Calculated properties

We ran r2SCAN+SOC on Ti3Mn2Ga3 in P-62m and found that its orbital moments (spins along c, Ti) is -0.011 μB, its orbital moments (spins along c, Mn) is 0.006 μB, its orbital moments (spins along a, Ti) is -0.012 μB and its orbital moments (spins along a, Mn) is 0.006 μB. When Cr2CoNi6 in Fmmm is calculated with r2SCAN+SOC, the orbital moments (spins along c, Cr) is -0.007 μB and the orbital moments (spins along a, Cr) is 0.002 μB. We ran r2SCAN+SOC on Ni14PdPt in Amm2 and found that its orbital moments (spins along c, Pd) is 0.012 μB, its orbital moments (spins along c, Pt) is 0.079 μB, its orbital moments (spins along a, Pd) is 0.012 μB and its orbital moments (spins along a, Pt) is 0.071 μB. When Fe2Pt3Au in P4/mmm is calculated with r2SCAN+SOC, the orbital moments (spins along c, Fe) is 0.063 μB, the orbital moments (spins along a, Fe) is 0.062 μB and the orbital moments (spins along a, Au) is -0.002 μB.